{"formula": "amorphous InGaZnO_x (In/Ga/Zn molar ratio 1/4/1)", "case": "Ga atom (with a share of the trapped electrons; neighbours O at 1.91, 1.94, 2.10 and 2.25 Å; nearest metal Ga at 2.96 Å; 1.5 Å from the defect) at an O vacancy (charge 0; the missing O was bonded to 3 Ga; nearest metals Ga at 1.5 Å, Ga at 1.7 Å, Ga at 2.3 Å, Ga at 3.1 Å and Zn at 3.1 Å)", "xc": "r2SCAN", "remark": "such values missed their lab check; a learned potential made the glass", "quadrupole coupling C_Q of ⁷¹Ga [MHz]": -22.2, "field-gradient asymmetry η": 0.38}